* diamond cubic Si (Fd-3m), interstitial B, charge +1, atom: Si with 1 B at 2.02 Å and 6 Si at 2.51 to 2.52 Å, part of the defect: HSE06 ΔSCF on r2SCAN geometries (remark: such values missed their lab check; one k-point can split like atoms by about 0.3 eV; the frozen core may make Si's shifts 10 to 20% too large) Si 2p core-level shift relative to the perfect crystal 1.54 eV
* N adatom on clean Rh(111), areal density of adsorbates: 1.01 nm⁻²: r2SCAN+rVV10 (remark: this method missed its lab check) adsorption energy, negative when adsorption is favourable -5.35 eV, E$_{ads}$ (vs. ½ N$_{2}$) -0.55 eV
* cleavage of the Si–O bond by HF in water for the Si(OSiH$_{3}$)F$_{2}$-OSiH$_{3}$ cluster model of SiO$_{2}$, associative pathway, 3 additional explicit waters, etchant concentration 1 mol/L: r2SCAN-D4/SMD//B3LYP-D4 (remark: this method missed its lab check) ΔG$_{RC}$ relative to isolated reactants (T = 25 °C) 20.9 kJ mol⁻¹, Gibbs energy change at 25 °C on going from the separated reactants to transition state 1 (Si-F formation accompanied by 2 H transfers) 35.2 kJ mol⁻¹, Gibbs free energy of the first intermediate (adduct) relative to the separated reactants at 25 °C 12.2 kJ mol⁻¹, ΔG(IM2) relative to isolated reactants (adduct, T = 25 °C) 32.4 kJ mol⁻¹, Gibbs free energy change from the isolated reactants to transition state 3 (silicon–oxygen bond scission) at 25 °C 43.1 kJ mol⁻¹, G$_{rel}$ of the product complex (25 °C, reference: infinitely separated reactants) 20.2 kJ mol⁻¹
* bare amorphous Al2O3, MoO2Cl2 adsorbed on a full inhibitor layer of (dimethylamino)trimethylsilane (bound by SiMe3(NMe2) → SiC4H12N* + CH3*; 0.9 per nm²), 1.11 nm² cell, gas at 10 Pa: transition-state theory on HSE06-D3(BJ)//r2SCAN+rVV10 (remark: not checked against measurements; one patch of a glass that a learned potential made; with estimated vibrations) log10 of the fractional coverage of physisorbed or chemisorbed intact molecules in equilibrium with the gas at 400 °C, not counting reactions -3.2